Crystal & Space group & Case & Method & Remark & Result \\
\hline
ZnBeS$_{2}$ (zinc beryllium sulfide) & P$\bar{4}$m2 & - & r2SCAN+rVV10 & - & volume per atom 16.7 Å^3/atom \\
C$_{18}$H$_{5}$ & P2/m & - & r2SCAN+rVV10 & - & volume per atom 8.7 Å^3/atom \\
CuAu-I ordered In$_{0.5}$Ga$_{0.5}$As & - & - & r2SCAN & - & compression modulus 64 GPa \\
Li$_{3}$MnF$_{6}$ (lithium manganese fluoride) & P1 & - & r2SCAN+U & - & compression modulus 60 GPa \\
MgZn$_{4}$InAlO$_{8}$(001) & P2$_{1}$/c & - & r2SCAN & - & E$_{vac}$ − E$_{VBM}$ 5.98 eV \\
NaAsTeO$_{6}$ & P321 & - & HSE06 & - & calculated min. direct gap 3.14 eV \\
ordered Cs$_{0.5}$Rb$_{0.5}$Bi & P2$_{1}$2$_{1}$2$_{1}$ & start: HSE06 & GW (G₀W₀@HSE06) & - & calculated band gap 1.01 eV \\
K$_{2}$Nb$_{2}$MoSi$_{6}$N$_{12}$ & P$\bar{6}$2m & - & r2SCAN & - & modulus of rigidity (G) 89 GPa; Young's modulus of elasticity 224 GPa \\
TlSbTeSe & R3m & - & r2SCAN & - & volume per atom 31.7 Å^3/atom \\
ScHfAs$_{2}$ (scandium hafnium arsenide) & P4/mmm & - & r2SCAN, harmonic & - & frequency of the lowest-lying optic mode at the Brillouin-zone centre (r²SCAN, imaginary taken as negative) 94 cm⁻¹; r2SCAN maximum zone-center phonon frequency without the nonanalytic correction 272 cm⁻¹; lowest cell-doubling phonon frequency (r2SCAN, negative if imaginary) 55 cm⁻¹; r²SCAN minimum phonon frequency (negative if imaginary, otherwise set to 0) 0 cm⁻¹; maximum phonon frequency (r2SCAN) 272 cm⁻¹; mode-averaged phonon frequency ω$_{avg}$ from the r2SCAN meta-GGA 168 cm⁻¹ \\
perovskite cadmium metastannate & - & temperature: 300, bands: hse06, carriers: electrons, doping: 19 & strained cells' levels (r2SCAN, without spin-orbit coupling) & - & electron deformation potential 7.3 eV \\
calcium hafnium sulfide & Pnma & wavelength: 248 & HSE06 & - & HSE06 refractive index at 248 nm 2.05; HSE06 birefringence at 248 nm 0.056 \\
Rb4FeCrO8 & Cm & - & r2SCAN+U & the magnetic order is undecided & magnetization M 0.00 μ_B/atom \\
Ge$_{3}$As$_{4}$ & I$\bar{4}$2m & - & r2SCAN & - & modulus of rigidity (G) 33 GPa; Young's modulus of elasticity 82 GPa \\
FeAu$_{2}$AlO$_{4}$ (iron gold aluminum oxide) & C2/m & - & r2SCAN+U & - & volume per atom 11.8 Å^3/atom \\
CdTe2 & P-421m & - & r2SCAN+rVV10 & - & ΔE$_{f}$ -0.28 eV per atom \\